Computed values

| Formula | Space group | Case | Theory | Result |
|---|---|---|---|---|
| Co4IrTa | #216 | - | DFT-PBEsol | DOS near EF (about ±0.2 eV) 1.627 states/eV per atom; spin polarization P close to the Fermi level -57.39 %; Hill shear modulus 113.0 GPa; E_VRH 295.1 GPa; elastic modulus C11 402.9 GPa; elastic modulus C12 179.0 GPa |
| NbGa3 | I4/mmm | -0.8% uniaxial strain along [001] | HSEsol | DOS near EF (about ±0.2 eV) 0.095 states/eV per atom; strain energy Es 0.884 meV per atom; uniaxial stress (+ tensile, − compressive) -2.334 GPa |
| BiTiZn | #139 | - | HISS+SOC | DOS near EF (about ±0.2 eV) 0.416 states/eV per atom |
| Sr2NiO2F2 | I4/mmm | - | BLYP+SOC | DOS near EF (about ±0.2 eV) 0.358 states/eV per atom; largest on-site spin moment 0.578 μ_B; maximum absolute local orbital moment 0.084 μ_B |
| Au2LaPd | #160 | - | DFT-HSE06 | DOS near EF (about ±0.2 eV) 0.376 states/eV per atom; avg. Fermi velocity vF 6.128 10⁵ m/s |
| Al4BiNP2 | #25 | on the lattice of Ga4NP2Bi | N12 | DOS near EF (about ±0.2 eV) 0.323 states/eV per atom |
| BCd2 | #164 | on the lattice of Mg2B | OFR2 | DOS near EF (about ±0.2 eV) 0.313 states/eV per atom |
| AlGaSc | #51 | - | r2SCAN+SOC | DOS near EF (about ±0.2 eV) 0.364 states/eV per atom |